DFT results

When O/h-BN (one atom on a free-standing monolayer with a single B vacancy) is calculated with rev-vdW-DF2 on r2SCAN+rVV10 geometries (remark: r2SCAN+rVV10 missed the one such barrier measured; a lower path may be missing; only between two bound sites, not for getting free; leaving the opening costs more; partly strain, at r2SCAN+rVV10's lattice constant), the through-sheet diffusion barrier measured from the landing position is 0.51 eV. When single W atom on freestanding pristine monolayer HfS2 in the 1T phase is calculated with r2SCAN+rVV10 (remark: not checked against measurements), the through-plane migration barrier across the sheet from the landing site is 2.56 eV.